Crystal	Space group	Functional	Remark	net magnetization [Bohr magnetons per atom]
CaMgGe	Pnma	PBE	-	0.0
Mn$_2$Ga$_2$Se$_5$	P$\bar{3}$m1	r2SCAN+rVV10	-	0.0
BaMg$_2$(PO$_4$)$_2$	R$\bar{3}$	r2SCAN	-	0.0
hexagonal lanthanum hydroxide	-	r2SCAN+D4	-	0.0
Na3V5O12	C2/c	r2SCAN	the magnetic order is undecided	0.2
Ruddlesden-Popper Sr$_3$Co$_2$O$_7$	-	r2SCAN+U	the magnetic order is undecided	0.5
HfRe$_6$B$_3$	P6$_3$mc	r2SCAN	-	0.0
Ag$_3$AlO$_4$	P$\bar{4}$3n	r2SCAN	-	0.2